Calculated properties

MoWS$_{4}$, isolated sheet, +6% in-plane biaxial strain
functional: DFT-r2SCAN
electron affinity (EA): 5.12 eV

SnPtS4, sheet, +3% uniaxial strain along a shortest lattice vector
functional: DFT-HSE06
electron affinity (EA): 4.70 eV